DFT results

atomic F adlayer on the Sc-terminated ScSi(010) surface, axes c < a < b, 5.2 F atoms/nm² by RPBE on rescaled rev-vdW-DF2 geometries (remark: the same calculation in rev-vdW-DF2 missed its lab check on pure metals) -> mean adsorption energy per F atom (F taken from gaseous HF minus ½ H2, negative if exothermic) -1.97 eV
layer of atomic fluorine on the (100) surface of rhodium, θ_F = 5.2 atoms/nm² by rev-vdW-DF2 (remark: this method missed its lab check on pure metals) -> mean adsorption energy per F atom (F taken from gaseous HF minus ½ H2, negative if exothermic) -0.20 eV